Calculations on SnO₂ [P4₂/mnm] (rutile-type structure, in shear on (110) along [001], other stresses relaxed) with r2SCAN meta-GGA yield an ε_⊥ (normal to the slip plane) at shear strain γ = 1.4% of 0.0 %, an ε_⊥ (normal to the slip plane) at shear strain γ = 3.5% of 0.1 %, an ε_⊥ (normal to the slip plane) at shear strain γ = 7% of 0.2 %, an ε_⊥ (normal to the slip plane) at shear strain γ = 10.5% of 0.5 %, an ε_⊥ (normal to the slip plane) at shear strain γ = 14% of 0.9 % and an ε_⊥ (normal to the slip plane) at shear strain γ = 17.5% of 1.4 %.

Calculations on the reaction IrCp(CO)2* → Ir(cyclo[CCHCHCHCH])(CO)2* + H* on Ir(111) precovered with 7.4 O per nm² (1.61 nm² cell) with optB88-vdW//rev-vdW-DF2 (remark: the same calculation in rev-vdW-DF2 missed its lab check on clean surfaces' barriers; the barrier may be far too high, as the path may not begin at the reactant's lowest pose) yield an activation energy from the adsorbed reactant of 1.72 eV and an apparent activation energy relative to the gas-phase reactant of -0.57 eV.

With LAK on r²SCAN geometries, we obtain for an O atom (bonded to 1 Ga and 3 Zn; 2.14 Å from the defect) at interstitial H (charge -1; as a hydroxyl; nearest metals Zn at 2.4 Å, Zn at 2.4 Å, Zn at 2.5 Å, Ga at 2.6 Å and Zn at 2.8 Å) in amorphous gallium zinc oxide with an atomic Ga:Zn ratio of 1:5 (remark: such values missed their lab check; a learned potential made the glass; metals trap two of the electrons, and in HSE06 such forms are almost never as stable as charge +1) a C_Q(¹⁷O) of 2.52 MHz.

With DFT (PBEsol), we obtain for B-doped Σ19 (116)[11̄0] symmetric tilt grain boundary in bcc W (one solute atom per 0.62 nm²) (remark: the same calculation in r2SCAN missed its lab check) an E_seg at the most stable segregation site, relative to an interstitial site in bulk W (negative if bound) of -4.00 eV.

With r²SCAN+rVV10 + transition-state theory with a kT/h prefactor, we obtain for an unbroken Si-O bond near the Al₂O₃-on-Si(001) interface (0.0 Å into the Si from interface 1, the upper (001) face of Si against Al2O3, total charge 0, reaction: Si-O + HF → Si-F + H-O) (remark: one path at one site in one model; not checked against measurements) a log10(k_forward [s⁻¹]), ZPE included, at 125 °C of -15.9, a log10(k_forward [s⁻¹]), ZPE included, at 400 °C of -3.9, a log10 of the reverse-reaction rate per second with zero-point vibrational energy correction, 125 °C of 1.6 and a log10 of the reverse-reaction rate per second with zero-point vibrational energy correction, 400 °C of 6.4.

Calculations on substitutional F on the O site in amorphous In-Zn-O (In:Zn = 2:1) (at an O site originally bonded to Zn at 1.89 Å, Zn at 1.98 Å, In at 2.15 Å, In at 2.18 Å) with HSE06 hybrid DFT (remark: a learned potential made the glass; not checked against measurements; one site in one model; includes a lasting rearrangement of the glass) yield an O vacancy filling energy relative to ½F₂ (q = +2 empty, q = +1 filled, E_F at the CBM, negative if exothermic) of -3.63 eV.

Calculations on the etch step (*N)2(*NH)SiH + HF(g) → (*N)(*NH)SiHF + *NH (HF breaking the Si-N back bond (to *N)) on β-Si3N4(0001) with 6.0 Si-H and 6.0 NH per nm² (1.50 nm² cell) with r²SCAN+rVV10 (remark: charges from the smooth valence density) yield a q_Bader summed over the atoms from the gas (adsorbed product state) of -0.45 e.

With LAK on r²SCAN geometries, we obtain for an O atom (bonded to 2 In and 1 Ga; 3.47 Å from the defect) at an O vacancy (charge 0; the missing O was bonded to 3 In; nearest metals In at 1.6 Å, In at 1.8 Å, In at 2.3 Å, Ga at 3.6 Å and In at 3.8 Å) in amorphous indium gallium oxide with an atomic In:Ga ratio of 3:1 (remark: such values missed their lab check; a learned potential made the glass) a C_Q(¹⁷O) of 3.87 MHz.

Calculations on a vacancy–Mn defect pair (V_N–Mn_Ga) in wurtzite GaN [P6₃mc] (net spin 3 μB at charge +2 and 4 μB at charge +1) with HSE06 hybrid DFT (remark: from an extrapolated curve; such barriers missed their lab check, and real ones can be far lower) yield an E_b,n (classical, CC diagram, q = +2 before capture) of 1.07 eV.

With a mean-field microkinetic model on rev-vdW-DF2 (worse than guessing on published processes), we obtain for thermal ALD of Ni on Ni(111) from Ni(iPr-dad)2, then O3 (doses: 10 Pa for 2 s then 100 Pa for 10 s, with 5 s purges, iPr-dad: 1,4-diisopropyl-1,4-diazabutadiene) (remark: this model missed its lab check; the growth of metal is probably false, as such processes give oxides; may miss an oxide, with no Hubbard U; the model has no sink for the precursor's carbon, so any that stays limits growth; saturation is unsure, as dense layers rebuild the surface; no growth of Ni, with solid NiO favoured; that may be false, as this functional puts deposition too far uphill) a net Ni GPC at 200 °C of 0.00 atoms/nm².

With r²SCAN-D4/SMD//B3LYP-D4, we obtain for Si–C bond oxidation by H₂O₂ in aqueous solution for the Si(OSiH₃)₂(OH)-CH₃ cluster model of low-k organosilicate glass (3 further explicit waters, etchant at 1 mol/L, multistep oxidation) (remark: this method missed its lab check; in ωB97M-V/SMD it lies below a neighboring minimum, so is no barrier from that side) a Gibbs free energy of the first transition state (Si-O bond formation and 2 H transfers) relative to the separated reactants at 25 °C of 79.2 kJ/mol.

With RPBE-D3//r²SCAN+rVV10, we obtain for GaMe3 adsorbed on bare diamond(100), with symmetric dimers (2×1) (coverage 0.99 per nm², intact) (remark: the same calculation in r2SCAN+rVV10 missed its lab check; partly dissociated, with a bond stretched by over 18%; at best metastable, as a reacted form is lower in r2SCAN+rVV10) an adsorption energy, defined as E(adsorbate/surface) − E(surface) − E(free adsorbate) of -2.49 eV.

Calculations on oxygen vacancy in amorphous In–Zn–O (In:Zn = 1:1) (mean over 3 sites with 4 In around the O site) with HSE06 hybrid DFT (remark: a learned potential made the glass; not checked against measurements; the RPA puts such levels lower in energy; leaves out sites that trap nothing; some of its traps are shallow in r2SCAN, and may ionise in a larger cell) yield an E_c − E(+2/0), both charge states taken after any downhill hop of -0.36 eV.

Calculations on C_Si–H complex near the SiO₂/4H-SiC(112̄0) interface (0.9 Å into the 4H-SiC from interface 1) with HSE06 hybrid DFT (remark: one site in one model; not checked against measurements) yield a ΔE_rxn of passivation by atom exchange with molecular H₂ (< 0 if exothermic, mid-gap Fermi level in 4H-SiC) of -0.31 eV.

Calculations on a Si dangling bond (backed by three Si, a centre of the Pb family) with added O near the interface of SiO₂ on strained Si₀.₇₅Ge₀.₂₅(110), lattice-matched in-plane to Si (0.8 Å into the Si0.75Ge0.25 from interface 2) with HSE06 hybrid DFT (remark: one site in one model; the site was built around H, so may be tight; a lower structure may be missing; the passivant also bonds to other atoms; a nearby site is lower; a lower state of another sort isn't counted; not checked against measurements) yield a binding energy with respect to atomic O (positive = exothermic binding), q = -1 → -1 of 5.18 eV.

Calculations on an H atom (neighbours Ga at 1.64 Å (which has 3 O), In at 2.20 Å (5 O); nearest O at 2.59 and 2.75 Å) at an O vacancy holding one H (charge 0; as H on metal; the missing O was bonded to 1 In and 2 Ga; nearest metals Ga at 1.7 Å, Ga at 1.9 Å, In at 2.4 Å, Ga at 3.4 Å and Zn at 3.5 Å) in In-Ga-Zn oxide (amorphous, 1:4:1 metal atomic ratio) with LAK on r²SCAN geometries (remark: a learned potential made the glass; it may ionize in a larger cell; this form is never the stable one in HSE06) yield an atomic s spin population ρ_s in the PAW sphere of 0.026 electrons.

Calculations on the reaction Ti(CH3CH(CH3)O)4(g) + 1/2 [AlI3]2(g) + 3/2 H2(g) → TiAl(s) + 2 CH3CH(CH3)OH(g) + 2 CH3C(CH3)O(g) + 3 HI(g) with RPBE//rev-vdW-DF2 (remark: this method missed its lab check, putting depositions too far uphill) yield a reaction energy (electronic) of 6.97 eV, a reaction free energy at 200 °C with each gas at 1 bar of 3.58 eV, a reaction free energy at 300 °C with each gas at 1 bar of 2.94 eV and a reaction free energy at 400 °C with each gas at 1 bar of 2.31 eV.

With ωB97X-D3(BJ), we obtain for the gas-phase ligand exchange Sn(C2H5)(CH3)3 + Zn(C2H5)2 → Sn(C2H5)2(CH3)2 + Zn(C2H5)(CH3) a ΔS‡ (298 K, 1 bar, singlet path, vs. separated reactants) of -212.0 J/(mol K) and a vibrational zero-point component of Δ‡H on the singlet PES referenced to the separated reactants of 3.3 kJ/mol.

Calculations on an Au-on-Mo substitution (Au_Mo) in Mo₂C [Pbcn] with PBEsol on r²SCAN geometries (remark: not checked against measurements) yield a solution energy of Au relative to bulk Au and bulk Mo of 2.93 eV.

Calculations on interstitially incorporated Ag in amorphous Si₃N₄ (charge +1, mean over cells' lowest sites) with r2SCAN meta-GGA (remark: a learned potential made the glass; the guest binds to a flaw of the glass in some cells) yield a QTAIM charge of Ag of 0.54 e and a M_tot of 0.0 Bohr magnetons.

With r²SCAN+rVV10, we obtain for the reaction O-H* + SiH3(NiPr2) → O-SiH3* + HNiPr2 (first ligand exchange) on dried amorphous SiO2, with strained, exposed Si and 1.4 free OH per nm² (1.45 nm² cell) (remark: a more strongly bound state lies off this path; may bind too strongly, as part of the slab is held; one patch of a glass that a learned potential made; the gas binds more strongly elsewhere, from where a barrier would be higher) a vibrational zero-point contribution to the energy barrier from the adsorbed state of 0.03 eV and a ZPE correction to E_ads (before reaction) of 0.01 eV.

With r²SCAN+rVV10, we obtain for the band of the rock of CH3 bonded to C (mixed with the rock of CH2 bonded to C and N; the lower in wavenumber of 2 such; one mode per cell) at the reacting site after the step O-H* + Hf(NEtMe)4 → O-Hf(NEtMe)3* + HNEtMe on germanium (100)-(2×1) surface with one OH group and one hydrogen atom per dimer and the groups lined up on one side of the row (1.3 nm² cell) (remark: the product may have lower forms) a wave number (harmonic) of 818 1/cm and a harmonic wavenumber after deuteration (H → D) of 599 1/cm.

Calculations on the reaction Mo((CH3)3CN)2(N(CH3)2)2* → Mo(CH3C(CH2)(CH3)N)((CH3)3CN)(N(CH3)2)2* + H* on Mo(321) precovered with 5.4 Si per nm² (1.67 nm² cell) with rev-vdW-DF2 (remark: this method missed its lab check on clean surfaces' barriers; the clean surface was searched harder than the layer) yield a coverage-induced shift of the transition-state energy from its clean-surface value, both relative to the gas phase of 1.87 eV.

With PW6B95-D3(BJ)//ωB97X-D3(BJ), we obtain for the gas-phase silylation reaction Sc(N(CH₃)₂)3 + Si₂H₆ → Sc(N(CH₃)₂)2(SiH₃) + SiH₃N(CH₃)₂ (remark: not checked against measurements) an enthalpy of the singlet transition state for step 1 of 2 relative to the separated reactants at 298 K of -31.0 kJ/mol.